DFT results

Compound; Space group; Theory; Result
Hf2TiNi2Pd2As4; Pm; r²SCAN; "Pd 4d electron count per atom (filled states) 9.2; normalized first moment of the occupied Pd 4d projected density of states about EF -3.86 eV; As 4s electron count per atom (filled states) 1.5; normalized first moment of the occupied As 4s projected density of states about EF -12.24 eV; As 4p electron count per atom (filled states) 3.8; normalized first moment of the occupied As 4p projected density of states about EF -4.38 eV"
VFeIrAl; F-43m; r²SCAN; "Al 3p electron count per atom (filled states) 2.6; normalized first moment of the occupied Al 3p projected density of states about EF -4.12 eV"
TiFe4Al3; P4/mmm; r²SCAN; "Ti 3d electron count per atom (filled states) 2.9; normalized first moment of the occupied Ti 3d projected density of states about EF -2.03 eV; Fe 3d electron count per atom (filled states) 7.0; normalized first moment of the occupied Fe 3d projected density of states about EF -1.98 eV; Al 3p electron count per atom (filled states) 2.4; normalized first moment of the occupied Al 3p projected density of states about EF -3.95 eV"
Hf2VRu5B2; P4/mbm; r²SCAN; "Hf 5d electron count per atom (filled states) 2.9; normalized first moment of the occupied Hf 5d projected density of states about EF -2.76 eV; V 3d electron count per atom (filled states) 3.7; normalized first moment of the occupied V 3d projected density of states about EF -2.32 eV; Ru 4d electron count per atom (filled states) 7.3; normalized first moment of the occupied Ru 4d projected density of states about EF -2.76 eV"
LaInBr; R-3m; r2SCAN+rVV10; "In 5p electron count per atom (filled states) 2.2; barycentre of the filled part of the In 5p band referenced to the valence band edge Ev -2.15 eV; Br 4p electron count per atom (filled states) 5.3; barycentre of the filled part of the Br 4p band referenced to the valence band edge Ev -4.82 eV"
SrCu(TeO3)2; C2/c; r2SCAN+U; "O 2p electron count per atom (filled states) 5.1; barycentre of the filled part of the O 2p band referenced to the valence band edge Ev -2.41 eV"
EuMn(CO3)2; R-3; r2SCAN+U; "C 2p electron count per atom (filled states) 1.4; barycentre of the filled part of the C 2p band referenced to the valence band edge Ev -10.26 eV; O 2p electron count per atom (filled states) 4.4; barycentre of the filled part of the O 2p band referenced to the valence band edge Ev -7.10 eV"
BaPTe3; P21/c; r2SCAN+rVV10; "Ba 5p electron count per atom (filled states) 6.0; barycentre of the filled part of the Ba 5p band referenced to the valence band edge Ev -12.89 eV; P 3p electron count per atom (filled states) 3.2; barycentre of the filled part of the P 3p band referenced to the valence band edge Ev -5.45 eV; Te 5s electron count per atom (filled states) 1.9; barycentre of the filled part of the Te 5s band referenced to the valence band edge Ev -10.22 eV"
SrZn3Ti4O12; Im-3; r²SCAN; "Zn 3d electron count per atom (filled states) 9.9; barycentre of the filled part of the Zn 3d band referenced to the valence band edge Ev -4.85 eV; Ti 3d electron count per atom (filled states) 2.0; barycentre of the filled part of the Ti 3d band referenced to the valence band edge Ev -3.44 eV; O 2p electron count per atom (filled states) 5.0; barycentre of the filled part of the O 2p band referenced to the valence band edge Ev -2.65 eV"
La3Pd4Ga4; Immm; r²SCAN; "Ga 4s electron count per atom (filled states) 1.2; normalized first moment of the occupied Ga 4s projected density of states about EF -6.48 eV; Ga 4p electron count per atom (filled states) 2.1; normalized first moment of the occupied Ga 4p projected density of states about EF -2.27 eV"
Ca5MgSe6; C2/m; r2SCAN+rVV10; "Se 4p electron count per atom (filled states) 5.4; barycentre of the filled part of the Se 4p band referenced to the valence band edge Ev -1.62 eV"
Cs3Li2PuBr8; P-3m1; r2SCAN+U; "Cs 5p electron count per atom (filled states) 6.0; barycentre of the filled part of the Cs 5p band referenced to the valence band edge Ev -7.36 eV; Pu 6d electron count per atom (filled states) 2.0; Pu 5f electron count per atom (filled states) 5.3; barycentre of the filled part of the Pu 5f band referenced to the valence band edge Ev -0.77 eV; Br 4p electron count per atom (filled states) 5.6"
Pd6Cu2Ga; Fmmm; r²SCAN; "Pd 4d electron count per atom (filled states) 9.4; normalized first moment of the occupied Pd 4d projected density of states about EF -2.55 eV; Cu 3d electron count per atom (filled states) 9.7; normalized first moment of the occupied Cu 3d projected density of states about EF -2.14 eV; Ga 4s electron count per atom (filled states) 1.1; normalized first moment of the occupied Ga 4s projected density of states about EF -7.26 eV"
hexagonal antiperovskite Ba3SbN; P63/mmc; r2SCAN+rVV10; "Ba 5p electron count per atom (filled states) 6.0; barycentre of the filled part of the Ba 5p band referenced to the valence band edge Ev -13.20 eV; Sb 5s electron count per atom (filled states) 1.8; barycentre of the filled part of the Sb 5s band referenced to the valence band edge Ev -7.91 eV; Sb 5p electron count per atom (filled states) 4.8; barycentre of the filled part of the Sb 5p band referenced to the valence band edge Ev -1.12 eV"
Ca3EuZr4O12; Pm; r²SCAN; "O 2p electron count per atom (filled states) 5.0; barycentre of the filled part of the O 2p band referenced to the valence band edge Ev -5.48 eV"
(N2H5)2(C6O4Cl2); P21/c; r2SCAN+rVV10; "C 2p electron count per atom (filled states) 2.2; barycentre of the filled part of the C 2p band referenced to the valence band edge Ev -5.77 eV; H 1s electron count per atom (filled states) 0.4; barycentre of the filled part of the H 1s band referenced to the valence band edge Ev -7.95 eV; O 2p electron count per atom (filled states) 4.6; barycentre of the filled part of the O 2p band referenced to the valence band edge Ev -3.87 eV"